DFT results

| Compound | System | Method | Remark | ²⁹Si a_iso [MHz] | ²⁹Si anisotropic hyperfine parameter b (with A∥ = a + 2b) [MHz] |
|---|---|---|---|---|---|
| 4H-CSi | B on the Si site neighboring F on the C site (B(Si)–F(C)), 4H polytype, charge +1, spin 1/2, on the hexagonal site of Si and the quasi-cubic site of C, about C1 symmetry, nucleus: Si with 3 C at 1.84 to 1.85 Å, with the most spin | r2SCAN on HSE06 geometries | this charge is never the stable one; the isotropic part lacks core polarization | -323 | -59.4 |
| Si | substitutional Au impurity neighboring a substitutional In impurity (Au(Si)–In(Si)), charge 0, spin 1, about C3v symmetry, nucleus: Si with 3 Si at 2.34 to 2.36 Å and 1 Au at 2.40 Å, 2.4 Å from the atom with the most spin, mean of 3 alike | r2SCAN on HSE06 geometries | the ground state is unsure; the isotropic part lacks core polarization | -37.4 | -13.7 |